CH₃CH(CH₃)OH(ads) → CH₃CH(CH₂)OH(ads) + H(ads) on Mo(110) at a N(CH₃)₂ precoverage of 4.5 nm⁻², surface cell area 1.12 nm²
functional: rev-vdW-DF2
remark: this method missed its lab check on clean surfaces' barriers; the layer rearranges into a higher form than its reference, and a lower one may exist; it binds differently on the clean surface
ΔΔE_TS (covered − clean, each vs. gas phase): 1.01 eV

reaction HCl* → Cl* + H* on Ru/Si-terminated CsCl-type RuSi(110) precovered with 6.2 P per nm², surface cell area 0.97 nm²
functional: optB88-vdW//rev-vdW-DF2
remark: the same calculation in rev-vdW-DF2 missed its lab check on clean surfaces' barriers; it binds differently on the clean surface
ΔΔE_TS (covered − clean, each vs. gas phase): 0.11 eV

the reaction AlH3(N(CH3)3)* → AlH3* + N(CH3)3* on Al/Ni-terminated NiAl(110) precovered with 3.0 Me-amd per nm², 1.64 nm² cell, Me-amd: N,N'-dimethylacetamidinate
functional: RPBE//rev-vdW-DF2
remark: getting through the layer probably has a higher barrier; it binds differently on the clean surface; the clean surface's cell may differ in width; the clean surface's value is doubtful
ΔΔE_TS (covered − clean, each vs. gas phase): 3.23 eV

reaction Rh(MeCp)(chd)* → Rh(MeCp)* + chd* on Rh(211) precovered with 7.3 CO per nm², 1.78 nm² cell, chd: 1,3-cyclohexadiene
functional: optB88-vdW//rev-vdW-DF2
remark: the same calculation in rev-vdW-DF2 missed its lab check on clean surfaces' barriers; the saddle has no imaginary mode on a rigid slab; the layer rearranges into a higher form than its reference, and a lower one may exist; the saddle is mainly another motion than the bond's breaking; the clean surface's value is doubtful; it binds differently on the clean surface
ΔΔE_TS (covered − clean, each vs. gas phase): 2.10 eV

dissociation of adsorbed CH₃CH₂I into adsorbed CH₂CH₂I and H on Ir(111) with 1.9 preadsorbed Cp ligands per nm², surface cell area 1.61 nm²
functional: RPBE//rev-vdW-DF2
remark: the layer has a lower arrangement that the search missed; the clean surface's cell may differ in width; further bonds break past the saddle
ΔΔE_TS (covered − clean, each vs. gas phase): 0.48 eV

Si₃H₈(a) → SiH₃SiH₂SiH₂(a) + H(a) on Si-terminated Mo₃Si(110) predosed to a coverage of 17.0 O atoms/nm², surface cell area 1.35 nm²
functional: r2SCAN+rVV10//rev-vdW-DF2
remark: the same calculation in rev-vdW-DF2 missed its lab check on clean surfaces' barriers; the layer has a lower arrangement that the search missed; the surface itself rearranges; counts from the reactant's rearranged layer; the top may be too high, as its layer is in a higher form than the reactant's; the search may have missed a lower arrangement of the layer; may include a further rebuilding of the surface; a lower path, on which other bonds change too, may exist; it binds differently on the clean surface
ΔΔE_TS (covered − clean, each vs. gas phase): 2.59 eV

N₂H₄* → 2 NH₂* reaction on the (101̄5) facet of Ru carrying 1.8 EtCp ligands per nm², surface cell area 1.69 nm²
functional: r2SCAN+rVV10//rev-vdW-DF2
remark: the same calculation in rev-vdW-DF2 missed its lab check on clean surfaces' barriers; the clean surface's cell may differ in width
ΔΔE_TS (covered − clean, each vs. gas phase): 0.50 eV

the reaction SiHCl3* → SiHCl2* + Cl* on Si-terminated tetragonal WSi2(112) precovered with 14.5 Si per nm², 1.24 nm² cell
functional: r2SCAN+rVV10//rev-vdW-DF2
remark: the same calculation in rev-vdW-DF2 missed its lab check on clean surfaces' barriers; the search may have missed a lower arrangement of the layer; the saddle is mainly another motion than the bond's breaking; it binds differently on the clean surface
ΔΔE_TS (covered − clean, each vs. gas phase): -0.21 eV